{"formula": "hydrogenated a-SiCN containing 39 atom % H (Si36N22C28H54 supercell)", "case": "reaction Si-CH3 + H2O → Si-OH + CH4 of one molecule with one Si-CH3 bond, representative scissile bond of 1.86 Å, attacked Si center bearing 2 N and 2 C, departing C bearing 3 H and 1 Si, angled 110°, 110° and 113° from that bond", "xc": "PBE0-D3(BJ) on r2SCAN+rVV10 geometries", "remark": "not checked against measurements; the glass is a bond-switching model", "energy of the molecule beside the bond before it reacts (relative to the free gas and the empty glass) [eV]": -0.47}
{"formula": "borophosphosilicate glass (BPSG) with 3 B and 2 P atoms per 14 Si atoms (Si28B6P4O75 cell)", "case": "reaction P=O + HF → P(F)-OH of one molecule with one P=O bond, at one 1.45 Å bond picked as typical, with the attacked P bonded to O at 1.45, O at 1.57, O at 1.57 and O at 1.58 Å, and the double bond's O to P at 1.45 Å, the 1st of 2 such", "xc": "r2SCAN on r2SCAN+rVV10 geometries", "remark": "not checked against measurements; the glass is a bond-switching model", "energy of the molecule beside the bond before it reacts (relative to the free gas and the empty glass) [eV]": -0.56}
{"formula": "amorphous Si2N2O", "case": "reaction Si-O + HBr → Si-Br + H-O of one molecule with one Si-O bond, at one 1.62 Å bond picked for a low transition state, with the attacked Si bonded to 2 O and 2 N, and the leaving O to 2 Si at an angle of 120° to the bond", "xc": "rev-vdW-DF2 on r2SCAN+rVV10 geometries", "remark": "not checked against measurements; a learned potential made the glass", "energy of the molecule beside the bond before it reacts (relative to the free gas and the empty glass) [eV]": 0.48}
{"formula": "densified glassy SiO2", "case": "reaction Si-O + H2O → Si-OH + H-O of one molecule with one Si-O bond, for cleavage of one 1.62 Å bond selected for a low transition-state energy, where the attacked Si has 4 O neighbors and the departing O has 2 Si neighbors, with an Si–O–Si angle of 138°", "xc": "r2SCAN+rVV10", "remark": "not checked against measurements; the glass is a bond-switching model", "energy of the molecule beside the bond before it reacts (relative to the free gas and the empty glass) [eV]": -0.50}